DFT results

SnAs (Fm-3m, #225), lattice parameters set to SnP values
functional: GGA-PBE
average DOS within approximately ±0.2 eV of the Fermi level: 0.300 states/eV per atom
mean Fermi velocity ⟨v_F⟩: 15.35 10⁵ m/s